- SbAsTe3 (Pnma, #62), atomically thin sheet, 1 layer: TASK ionization energy 4.71 eV
- CdHg2ZnS4(11-20) slab (P3m1, #156), 10.1 Å film: r2SCAN meta-GGA ionization energy 5.97 eV
- YH2Cl(11-20) slab (P6/mmm, #191), 7.6 Å film: DFT (PBEsol) ionization energy 5.11 eV
- MgCd2Zn2S5(010) slab (Cm, #8), 5.9 Å film: DFT (PBEsol) ionization energy 5.99 eV
- Si4CGe3 (P3m1), (11-20) surface, 3.7 Å film: vdW-DF2 ionization energy 5.31 eV
- Cs2TlVSe4 (I-42m), (100) surface, 12.7 Å film: HISS ionization energy 5.95 eV
- ZnMoO4, B substitutional on Zn in a sheet, 1 in 6: DFT (PBEsol) (remark: doubtful: the cell isn't fully relaxed) ionization energy 4.93 eV
- Ge2Bi2Se5(010) slab (Cm, #8), 11.5 Å film: DFT (PBEsol) ionization energy 4.54 eV